Computed values

- orthorhombic Au1 Co1 Na4 O5 (No. 63): r²SCAN+U m_e* along b 12 m0, electron effective mass along the a axis 19 m0, electron effective mass along c 24 m0
- rhombohedral Ba2 Ca1 F12 Zn3 (No. 166): r2SCAN meta-GGA in-plane (ab) electron effective mass 0.52 m0, electron effective mass along c 0.54 m0